DFT results

crystal & case & functional & remark & log10 of the backward rate constant in s⁻¹ (300 °C, per site at unit coverages) \\
\hline
reaction Ru(Me-amd)* → Ru* + Me-amd* on Ru(10-15) precovered with 13.3 O per nm² & 1.35 nm² cell, Me-amd: N,N'-dimethylacetamidinate & harmonic transition-state theory on RPBE//rev-vdW-DF2 & the layer rearranges into a higher form than its reference, and a lower one may exist; the search may have missed a lower arrangement of the layer; no saddle, and the path may rise further; may be too fast, as any rise to the separated fragments isn't counted & 12.1 \\
cleavage of adsorbed Si$_2$H$_6$ to adsorbed SiH$_3$SiH$_2$ plus adsorbed H on Ni/Si-terminated NiSi(111) precovered to 1.9 dmap per nm² & 1.54 nm² cell, dmap: 1-dimethylamino-2-propoxide & harmonic transition-state theory on RPBE//rev-vdW-DF2 & the layer rearranges into a lower form than its reference; the layer has a lower arrangement that the search missed; the surface itself rearranges & 1.1 \\
SiH$_2$I$_2$* → SiHI$_2$* + H* on Br-precovered, Si-terminated tetragonal MoSi$_2$(112) (6.5 Br/nm²) & 1.24 nm² cell & harmonic transition-state theory on optB88-vdW//rev-vdW-DF2 & the same calculation in rev-vdW-DF2 missed its lab check on clean surfaces' barriers; the surface itself rearranges; the layer rearranges into a higher form than its reference, and a lower one may exist; the layer has a lower arrangement that the search missed & 0.7 \\
the reaction Rh(CH2CHCH2)(CO)2* + O* → Rh(CO)2* + CH2CHCH2O* on Rh(111) & - & harmonic transition-state theory on rev-vdW-DF2 & this method missed its lab check on barriers; a ligand is bound by another atom than usual; the saddle is only one stage's, and another may be higher; DFT didn't follow the whole path & 4.6 \\